- formation of HCl* and H* from H2* and Cl* on the Si-terminated IrSi (011) facet in the b < a < c cell setting: RPBE//rev-vdW-DF2 (remark: not checked against measurements) reaction energy (each species adsorbed separately) 0.84 eV